Calculated properties

HSE06 on r²SCAN geometries gives a Ga atom (bonded to 4 O; 3.16 Å from the defect) at two interstitial H from a split H2 (charge 0; as one H on metal and a hydroxyl; the metals nearest to either H are Zn at 1.6 Å, In at 2.7 Å, In at 2.8 Å, Zn at 2.8 Å and In at 3.1 Å) in amorphous oxide with a metal composition of In:Ga:Zn = 2:1:2 (remark: such values missed their lab check; a learned potential made the glass; the sign means little, as η is near 1) a ⁷¹Ga quadrupole coupling constant (C_Q) of -18.9 MHz. r²SCAN molecular dynamics gives a lattice N atom given an initial recoil energy in Si2N2O (sinoite-type, c < b < a setting, 3-coordinated by Si, 200-atom cell, T = 0 K, PKA direction ~3° from [100], 59° from the closest bond direction, passing 1.1 Å from the O atom 2.5 Å ahead, one run, E_PKA = 18.8 eV) a PKA displacement magnitude Δr(t = 26.95 fs) of 2.83 Å, a PKA displacement magnitude Δr(t = 38.87 fs) of 3.51 Å, a PKA displacement magnitude Δr(t = 59.47 fs) of 4.51 Å, a PKA displacement magnitude Δr(t = 89.31 fs) of 4.73 Å, a PKA displacement magnitude Δr(t = 131.42 fs) of 4.91 Å and a PKA displacement magnitude Δr(t = 194.57 fs) of 4.75 Å. RPBE ΔSCF on r²SCAN+rVV10 geometries predicts that a surface Ni atom (bonded to 4 Si, and to N and Ta of the adsorbate; 0.4 Å above the adsorbate-free surface's top heavy atom) beside reacted Ta(NMe2)5 (split into C8H24N4Ta (on Ni and Si) and C2H6N (on Ni and Si)) on bare NiSi (010) substrate (Pnma axes, b < a, c) (surface coverage 0.44 nm⁻²) (remark: its lab check passed, but had no case like this; the thin slab distorts; the surface is metastable, as it has a lower form; other products may be lower) has a ΔBE(Ni 2p3/2) vs. the substrate peak of -0.55 eV. ωB97M-V//ωB97X-D3(BJ) predicts that the product complex of the gas-phase ligand exchange Ir(CH2CHCHCH2)Cp + Al(CH3)3 → Ir(CH2CHCHCH2)(CH3) + Al(CH3)2Cp (singlet) (remark: not checked against measurements) has a relative enthalpy at 298 K (vs. separated reactants) of 30.4 kJ mol⁻¹. HSE06 hybrid DFT predicts that N on As's site next to Se on As's site in zinc-blende GaAs (F-43m) (charge 0, spin 1/2, about Cs symmetry, nucleus: Ga with 4 As at 2.45 to 2.47 Å, 7.61 Å from the atom with the most spin, mean of 2 alike) (remark: this charge is never the stable one; the cell is far too small for this state) has a Voronoi atomic spin population ρ of 0.016 electrons, a spin-up minus spin-down s occupation in the atom's PAW sphere of 0.009 electrons and a p-orbital spin population in the atom's PAW sphere of 0.005 electrons. r2SCAN meta-GGA predicts that Si diffusion via vacancies in V2N (P-31m) (V-site substitutional–vacancy pair, vacancy also on the V site) has a Bader atomic charge of silicon in the transition-state configuration of 0.36 e, a transition-state silicon magnetic moment of 0 μB, a defect relaxation volume in the saddle-point configuration of -2.6 Å^3, a minimum Si-N distance at the transition state of 1.92 Å and a minimum Si-V distance at the transition state of 2.36 Å. PBEsol on rescaled r²SCAN geometries gives an unsupported (010) film with a thickness of 1.73 nm, made of ZrSi2 (Cmcm) (11-atomic-layer slab, both surfaces Si-terminated, unrelaxed spacing of 2.14 Å to the subsurface Zr layer, T = 300 K, transport along [001]) (remark: not checked against measurements) a width-normalized ballistic conductance of 12.1 G₀/nm, a G_ballistic/A of 0.547 ×10¹⁵ S/m², a ballistic conductance per unit area normalised by its bulk value of 1.45 and a conductivity normalised by its bulk value at the same constant τ of 1.17. LAK on r²SCAN geometries predicts that an O atom (bonded to 1 In and 2 Ga; 3.38 Å from the defect) at an O vacancy (charge 0; the missing O was bonded to 2 Ga and 1 Zn; nearest metals Ga at 1.5 Å, Ga at 1.6 Å, Zn at 2.7 Å, Ga at 3.0 Å and Ga at 3.5 Å) in amorphous In-Ga-Zn oxide (In:Ga:Zn = 1:4:1) (remark: such values missed their lab check; a learned potential made the glass) has a ¹⁷O quadrupole coupling constant (C_Q) of 5.20 MHz.